First-principles data

[r2SCAN] tetragonal Pd2Pt6Zn (No. 136): DOS(E_F) (with SOC) = 0.98 per eV per atom
[r2SCAN] orthorhombic EuCuScSeS2 (No. 63): nearest-neighbour bond length d(Cu–S) = 2.28 angstrom, nearest-neighbour bond length d(Cu–Se) = 2.42 angstrom, nearest-neighbour bond length d(Sc–S) = 2.63 angstrom, nearest-neighbour bond length d(Eu–S) = 3.00 angstrom
[r2SCAN] orthorhombic MgNiAl2 (No. 62): mean atomic volume = 15.5 A^3/atom
[r2SCAN] Cs2SrAs2O7 (C2/c): calculated E_g^dir = 4.65 eV
[r2SCAN] monoclinic Pd5Zn2 (No. 15): small-sphere absorption in water over the 400–700 nm range = 18 μm²/μm³, small-sphere absorption in water over the 700–1350 nm range = 4.2 μm²/μm³
[r2SCAN] tetragonal CaMg8Ir4 (No. 139): ΔE_f = -0.35 eV atom⁻¹
[r2SCAN] hexagonal YCo4B (No. 191): interband ε_2 at 0.5 eV = 73, interband ε_2 at 0.75 eV = 56, interband ε_2 at 1 eV = 48, interband ε_2 at 1.25 eV = 36, interband ε_2 at 1.5 eV = 31, interband ε_2 at 2 eV = 21
[r²SCAN + SOC] triclinic Cs2H2SiP4O14 (No. 2): VB spin splitting = 0.00 meV, VB spin-splitting coefficient α = 0.00 eV Å, spin splitting of the conduction band = 0.00 meV, conduction band spin splitting parameter α_c = 0.00 eV Å
[r2SCAN] orthorhombic MgAg3Zn2 (No. 65) (remark: metallic, and in good metals electrons carry most of the heat): B/G = 2.96, compressional wave velocity = 4.04 km s⁻¹, sound velocity v_T (shear mode) = 1.95 km s⁻¹, v_m = 2.19 km s⁻¹, Debye temperature θ_D = 258 K, lower limit of lattice thermal conductivity = 0.69 W/m·K
[r2SCAN] cubic CaPt4Au (No. 216): ΔE_f = -0.53 eV atom⁻¹
[r²SCAN+rVV10] rhombohedral Cs2Rb2HgSb2 (No. 166): average Bader volume per Cs atom = 45.5 Å3, average Bader volume per Rb atom = 35.5 Å3, average Bader volume per Hg atom = 39.9 Å3, average Bader volume per Sb atom = 66.1 Å3
[r²SCAN+U] CaFe2O4 (Fd-3m): ΔE_f = -2.11 eV atom⁻¹ [experiment: CaFe2O4 (Pnma): formation enthalpy = -363.47 kcal/mol (single crystal, 298 K)]